First-principles data

otherwise clean Ge(001)-2×1, reaction SnH2* → Sn* + H2(g) (elimination from an adsorbed fragment; the group's H leaves with one of its own H atoms) bridging the two atoms of one dimer (Ge and Ge), 2.56 nm² cell
functional: RPBE//r2SCAN+rVV10
remark: not checked against measurements; the surface rearranged as it relaxed
reaction energy to the separated products: -0.35 eV
energy change of reaction up to the adsorbed products: -0.31 eV
product desorption energy: -0.05 eV